PBEsol (partly with r²SCAN force constants) + T-matrix and Boltzmann transport gives interstitial N in MgO (space group Fm-3m) (charge -1, no free-carrier scattering, 1e20 defects/cm³) (remark: the same calculation in r2SCAN missed its lab check on dopants that give free carriers; the defect's scattering is probably a little low; rough, as an atom is too loosely held to be harmonic) a mean defect-induced phonon scattering rate at 2 THz of 75 ns⁻¹, a mean defect-induced phonon scattering rate at 3 THz of 47 ns⁻¹, a mean defect-induced phonon scattering rate at 4 THz of 100 ns⁻¹, a mean defect-induced phonon scattering rate at 6 THz of 150 ns⁻¹, a mean defect-induced phonon scattering rate at 8 THz of 170 ns⁻¹ and a mean defect-induced phonon scattering rate at 12 THz of 220 ns⁻¹.
DD-PBE0 on HSE06 geometries predicts that Ir_{Ga} in IGZO (space group P2/m, no. 10) (Ga and Zn ordered in rows, charge +3, spin 1/2, about Cs symmetry, nucleus: Zn with 4 O at 1.92 to 2.22 Å, 3.46 Å from the atom with the most spin, mean of 2 alike) has a CQ(⁶⁷Zn) of 36.8 MHz and a spin density integrated over the atom's Voronoi cell of -0.001 electrons.
LAK on r²SCAN geometries predicts that an O atom (bonded to 3 Ga; 2.70 Å from the defect) at an O vacancy holding one H (charge -1; as H on metal; the missing O was bonded to 3 Ga; nearest metals Ga at 1.4 Å, Ga at 1.6 Å, Ga at 2.2 Å, Ga at 3.4 Å and Zn at 3.4 Å) in a-Ga-Zn-O (cation ratio Ga:Zn = 2:1) (remark: such values missed their lab check; a learned potential made the glass; metals trap two of the electrons, and in HSE06 such forms are almost never as stable as charge +1) has a NQCC C_Q for ¹⁷O of 4.55 MHz.
ωB97M(2) with measured sublimation enthalpies gives the reaction Rh(acac)(CO)2(g) + 3 NH3(g) → Rh(s) + 3 HCN(g) + 4 CO(g) + 13/2 H2(g) (acac: acetylacetonate) (remark: the same calculation in ωB97M-V missed its lab check) a reaction enthalpy ΔH at T = 298 K of 8.03 eV.
ωB97X-D3(BJ) gives gaseous [(AlMe2Cl)2]⁺ (doublet, cation of: chlorodimethylaluminium dimer) a distance between the Al atoms of 3.190 Å, a shortest d(Al–C) of 1.920 Å and a shortest d(Al–Cl) of 2.170 Å.
PBE0-D3(BJ)/SMD//B3LYP-D4 gives the aqueous cleavage of the Si-Si bond of SiH2(OH)-SiH2CH3 (a cluster model of carbon-doped silicon) by water (3 further explicit waters, in pure water, direct path with no adduct) (remark: this method missed its lab check) a free energy of activation ΔG_act (25 °C, max. rise from reactants or any prior minimum) of 130.0 kJ mol⁻¹ and a log10 of the Eyring rate constant per bond (s⁻¹) in pure water at 25 °C of -10.0.
RPBE//r²SCAN+rVV10 predicts that the reaction N-H* + HfCl4 → N-HfCl3* + HCl (first ligand exchange) on aminated monoclinic HfO2(001), with 3.8 bridging NH2 and 3.8 bridging OH per nm² (1.06 nm² cell) (remark: r2SCAN+rVV10 missed its lab check on barriers; other bonds change too) has an activation energy from the adsorbed state of 1.85 eV, an apparent activation energy (TS relative to the separated reactants) of 1.55 eV, an energy barrier of the reverse surface reaction, from adsorbed products of 0.10 eV and an Ea,overall incl. desorption (largest energy increase from any state to a later one) of 1.85 eV.
hybrid DFT (HSE06) predicts that an O vacancy near the interface of SiO2 on 4H-SiC(1-100) (1.2 Å into the amorphous SiO2 from interface 2, at a site bonded to 2 Si) (remark: one site in one model) has a total spin moment in charge state +2 of 0.00 Bohr magnetons and a minimum silicon–silicon separation across the vacancy in the +2 charge state of 3.82 Å.
spin-polarized r²SCAN+rVV10 on geometries relaxed without spin predicts that a short-circuited NiAl/BaTiO₃/NiAl (001) heterostructure with Ni-terminated NiAl and with BaTiO₃ in the tetragonal P4mm phase (16 cation planes thick, ending in TiO2 below and BaO above, CsCl-type NiAl strained to fit the film, abrupt single-domain model, polarized toward the top interface) (remark: the same calculation in HSE06 missed its lab check; a band edge is near the Fermi level in r2SCAN+rVV10, so carriers may spill into the film) has a φBn at the interface where P points from the electrode into the film of 0.28 eV, a Schottky barrier for electrons ΦBn (P toward the contact) of 0.24 eV, a hole barrier height for polarization directed away from the interface of 1.95 eV and a Φp (P pointing toward the interface) of 1.99 eV.
ωB97M-V//r²SCAN+rVV10 gives the reaction O-H* + Mo(MeCp)(CO)2(NO) → O-Mo(CO)2(NO)* + MeCpH (Mo(MeCp)(CO)2(NO) = dicarbonyl(methylcyclopentadienyl)(nitrosyl)molybdenum) on β-Si3N4(0001) with 6.0 OH and 6.0 NH per nm² (1.50 nm² cell) (remark: not checked against measurements; the slab has a lower form) a ΔE_rxn (separated reactants → separated products) of 1.01 eV.
r²SCAN+rVV10//rev-vdW-DF2 gives *SiF₂I → *SiFI + *F on NbSi₂(101̄2) (Si-terminated) (remark: the same calculation in rev-vdW-DF2 missed its lab check) an ETS − EIS, with the adsorbed reactant as initial state of 0.65 eV.
PBEsol on r²SCAN+rVV10 geometries predicts that an isolated slab with 8 metal-atom layers built from bulk ferroelectric Pca21 ZrO₂ in the (010) orientation (polar axis c, with 2 H2O taken up on each face per 27 Å² cell) (remark: the same calculation in r2SCAN+rVV10 missed its lab check) has a specific surface energy (mean of both faces, relative to the crystal and free H2O at 0 K) of -0.2 J/m² and a ΔE per adsorbed H₂O with respect to the clean film (negative when adsorption is favored) of -1.575 eV.
r²SCAN+rVV10 predicts that wurtzite-structure GaN containing 4.17 at.% strontium and 4.17 at.% silicon relative to total cations (stress-free, one quasi-random Ga44Sr2Si2N48 cell) has a calculated density of 5.967 g/cm3, an effective frequency of polar phonons polarized perpendicular to c of 543 cm⁻¹ and an effective frequency of polar phonons polarized along c of 518 cm⁻¹.
r²SCAN+rVV10 predicts that the reaction O-H* + SiMe3(NEt2) → O-SiMe3* + HNEt2 (first ligand exchange) on α-cristobalite SiO2(101) with 4.9 single silanols per nm² (1.63 nm² cell) has a ΔZPE_ads before reaction of -0.02 eV and a ZPE(separated products) − ZPE(separated reactants) of 0.05 eV.
RPBE//rev-vdW-DF2 gives the reaction TaI5(g) + 9/2 SiH3N(CH3)2(g) → TaSi2(s) + 9/2 CH3NCH2(g) + 5/2 SiI2(g) + 9 H2(g) (remark: this method missed its lab check, putting depositions too far uphill) a ΔE_elec of reaction of 7.08 eV, a Gibbs free energy of reaction at 200 °C and 1 bar partial pressure of each gas of -0.58 eV, a Gibbs free energy of reaction at 300 °C and 1 bar partial pressure of each gas of -1.92 eV and a Gibbs free energy of reaction at 400 °C and 1 bar partial pressure of each gas of -3.29 eV.
DFT (r2SCAN) predicts that a regular Si-Si bond near the nitrided SiO₂/Si(001) interface (1.2 Å into the Si from interface 1, total charge 0, reaction: Si-Si + HCl → Si-Cl + H-Si) (remark: one path at one site in one model; a route with other bond changes is lower; more than one step, with one saddle converged; not checked against measurements) has a relative energy of the transition state (zero: separated neutral site and HCl gas molecule) of 1.49 eV.